Computed values

Within rVV10, alpha-bismuth selenide (uniaxial strain ∥ [11-20]: +1.2%) is found to have a softest optical mode frequency at q = 0 (negative if unstable) of 39.14 cm^-1. GaIn2TeSe2 (P3m1, #156) (uniaxial strain ∥ [11-20]: -1.6%) was studied in rVV10, where its softest optical mode frequency at q = 0 (negative if unstable) equals 13.59 cm^-1. Within PBEsol, Zn3Be3Se5Te (P3m1) is found to have a softest optical mode frequency at q = 0 (negative if unstable) of 37.02 cm^-1, an average electronic part of the relative permittivity of 6.955 and a long-wavelength index of refraction (isotropic average) of 2.637. Within LDA, lithium indium telluride (P-3m1, #164) is found to have a softest optical mode frequency at q = 0 (negative if unstable) of 89.51 cm^-1. NiMoSi2 (P4/nmm, #129) was studied in PBEsol, where its softest optical mode frequency at q = 0 (negative if unstable) equals 145.8 cm^-1. Within PBEsol, HfCaNa2Te4 (P2/m, #10) (-0.8% (001) biaxial strain) is found to have a softest optical mode frequency at q = 0 (negative if unstable) of 45.64 cm^-1. Cd4PdY (F-43m, #216) was studied in PET-MAD-S 1.6 (machine-learned potential), where its softest optical mode frequency at q = 0 (negative if unstable) equals -36.01 cm^-1. Within LDA, Pt2AuCu3 (P4/mmm) is found to have a softest optical mode frequency at q = 0 (negative if unstable) of 92.14 cm^-1. Within PBEsol, VTi3C2P2 (P3m1, #156) is found to have a softest optical mode frequency at q = 0 (negative if unstable) of 163.1 cm^-1, a phonon-limited basal-plane resistivity at 300 K of 61.43 μΩ-cm, a c-axis resistivity due to electron-phonon scattering at 300 K of 42.83 μΩ-cm, an electron-phonon coupling constant λ of 0.575 and an electron mean free path at 300 K of 3.551 nm. In3Ga2P3Sb2 (R3m) (+1% uniaxial strain along [1-100]) was studied in PBEsol, where its softest optical mode frequency at q = 0 (negative if unstable) equals 23.94 cm^-1. ordered Ge0.2Si0.8C (Imm2, #44) was studied in PET-OMat-S (machine-learned potential), where its softest optical mode frequency at q = 0 (negative if unstable) equals 190.5 cm^-1, its lattice thermal conductivity (κ_xx + κ_yy + κ_zz)/3 at 300 K equals 153.8 W/m·K and its mean κ_lat of the monoisotopic crystal at T = 300 K equals 190.5 W/m·K. Pb3Ge4 (R-3m, #166) was studied in PET-OMAD-S (machine-learned potential) (remark: metallic, and in good metals electrons carry most of the heat; the lattice part leaves out scattering by electrons, so may be too high), where its softest optical mode frequency at q = 0 (negative if unstable) equals 15.27 cm^-1, its lattice thermal conductivity (κ_xx + κ_yy + κ_zz)/3 at 300 K equals 4.094 W/m·K, its κ_L (⊥ c, 300 K) equals 4.494 W/m·K, its c-axis κ_lat at 300 K equals 3.292 W/m·K and its mean κ_lat of the monoisotopic crystal at T = 300 K equals 4.150 W/m·K. rhombohedral Sb (R-3m) (+3% biaxial strain in the (10-10) plane, other dimensions held) was studied in r2SCAN, where its softest optical mode frequency at q = 0 (negative if unstable) equals 112.3 cm^-1. Lu4PbBaO8 (Amm2, #38) (+1.5% (001) biaxial strain) was studied in PBEsol, where its softest optical mode frequency at q = 0 (negative if unstable) equals 17.41 cm^-1, its average electronic part of the relative permittivity equals 4.993 and its long-wavelength index of refraction (isotropic average) equals 2.235. AgCaCl3 (P-31m, #162) was studied in SevenNet-0 (machine-learned potential) (remark: doubtful: it relaxed to a cell whose proportions differ from the given one's by over 8%), where its softest optical mode frequency at q = 0 (negative if unstable) equals 29.23 cm^-1. Within r2SCAN, TiSi3C4 (P-4m2) is found to have a softest optical mode frequency at q = 0 (negative if unstable) of 188.6 cm^-1, an average electronic part of the relative permittivity of 8.864 and a long-wavelength index of refraction (isotropic average) of 2.977. SnCu2Te3 (Imm2, #44) (+2% (010) biaxial strain) was studied in r2SCAN, where its softest optical mode frequency at q = 0 (negative if unstable) equals 48.79 cm^-1. Within MEAM (force field), D022 Pd3V (I4/mmm, #139) (+2% equibiaxial strain in (001), other strain components zero) is found to have a softest optical mode frequency at q = 0 (negative if unstable) of 144.3 cm^-1. Nb2B (R3m) (on the lattice of Zr2B) was studied in r2SCAN, where its softest optical mode frequency at q = 0 (negative if unstable) equals -64.15 cm^-1. Sc6Zn2O (Fm-3m, #225) (keeping the Mg2Sc6O lattice) was studied in r2SCAN, where its softest optical mode frequency at q = 0 (negative if unstable) equals -65.26 cm^-1. AlPdRh2 (P4/mmm, #123) (keeping the Rh2CuAl lattice) was studied in HISS, where its softest optical mode frequency at q = 0 (negative if unstable) equals 86.72 cm^-1. PtNi3O6 (R3) (+3% biaxial strain in the (0001) plane, other dimensions held) was studied in PBEsol, where its softest optical mode frequency at q = 0 (negative if unstable) equals 159.1 cm^-1. Within r2SCAN, CaYIrRh3 (R3m) is found to have a softest optical mode frequency at q = 0 (negative if unstable) of 85.46 cm^-1. Rh5Ta3 (Cmmm, #65) was studied in PBEsol, where its softest optical mode frequency at q = 0 (negative if unstable) equals 101.1 cm^-1.